Calculated properties

Q: What does r2SCAN, averaged at 300 K give for the calcium scandium oxide CaSc2O4 [#227]?
A: The mean hole mass is 1.88 mₑ.

Q: What does r2SCAN+rVV10, averaged at 300 K give for the rubidium niobium sulfide RbNbS3 [#36]?
A: The mean hole mass is 1.58 mₑ.

Q: What does r2SCAN+rVV10, averaged at 300 K give for ordered In0.25Ga0.75As0.25P0.75 [#38]?
A: The mean hole mass is 0.29 mₑ.

Task: estimate the r2SCAN, averaged at 300 K result for ScOI [P4/nmm].
Answer: mean hole mass 0.59 mₑ

Q: What does a calculation of effective masses (r2SCAN on HSE06's structure, without spin-orbit coupling) give for Lu2ZnS4 [Fd-3m]?
A: The mean hole mass is 0.89 mₑ, the density-of-states mass of the electrons is 0.26 mₑ, the electron mass in the lightest direction is 0.27 mₑ, the electron mass in the heaviest direction is 0.27 mₑ, the electrons' distance to the next band at their edge is 1.47 eV and the density-of-states mass of the holes is 2.05 mₑ.

Q: What does r2SCAN+rVV10, averaged at 300 K give for BaPb4Se5 [I4/mmm]?
A: The mean hole mass is 0.27 mₑ.

Q: What does r2SCAN, averaged at 300 K give for the strontium copper oxide SrCu2O2 [#141]?
A: The mean hole mass is 1.85 mₑ.

Q: What does r2SCAN+rVV10, without spin-orbit coupling, averaged at 300 K give for Ge4 S5 Zn1 [#156]?
A: The mean hole mass is 0.64 mₑ.